Computed values

Q: What does DFT-HSE06 give for the (10-10) facet of intermetallic Pd2Bi (P-62m) (13.3 Å slab) (remark: doubtful: it includes the strain energy of another functional's geometry)?
A: The specific surface energy is 0.83 J/m2.

Task: estimate the HISS result for the (100) facet of IrSbS (Pca21) (12.1 Å slab).
Answer: E_vac − E_CBM 4.45 eV

Q: What does DFT-HSE06 give for the (11-20) facet of RhTeS2 (R-3m) (7.1 Å slab)?
A: The E_vac − EF is 5.19 eV.

Task: estimate the r2SCAN+rVV10 result for Pb_Nb in intermetallic HfNb2Mo (P4/mmm) (substitution level 1/16).
Answer: substitutional energy 0.48 eV

Task: estimate the PET-OMat-S (machine-learned potential) result for Se_P in Ba2P (barium phosphide) (Cmce) (substitution level 1/8).
Answer: substitutional energy -1.35 eV

Task: estimate the DFT-HSE06 result for the (100) surface of Ta2NiGe (P21/m) (9.6 Å film).
Answer: calculated Eg 0.00 eV

Q: What does DFT-PBEsol give for V_W^{0} (8-fold site) in intermetallic Ta5W4Pd (P4/mmm) (40-atom host supercell, chemical potentials taken from the elemental phases)?
A: The defect formation enthalpy ΔHf is 3.34 eV.

Task: estimate the DFT-PBEsol result for the (11-20) facet of intermetallic SrCaPtAl (R3m) (6.5 Å slab) (remark: doubtful).
Answer: DOS near EF (about ±0.2 eV) 0.873 states/eV per atom

Q: What does DFT-HSE06 give for Sr3AsSb (Pmmn)?
A: The calculated min. direct gap is 1.459 eV.

Q: What does vdW-DF3-opt1 give for a (010) film of Ca2PtP (about 9 Å thick (on the ordered crystal's own axes), with Ba for the outermost Ca)?
A: The calculated Eg is 0.00 eV.

Q: What does DFT-HSE06 give for intermetallic Zr10MoW (P-1)?
A: The DOS near EF (about ±0.4 eV) is 0.972 states/eV per atom and the energy of mixing ΔE_mix (reference states: Zr5Mo and Zr5W, both in space group C2/m) is -0.306 meV/atom.

Q: What does DFT-PBEsol give for Sr_Ra (5-fold site) in intermetallic Ra2CaBi2 (Cc) (substitution level 1/12)?
A: The substitutional energy is 0.09 eV.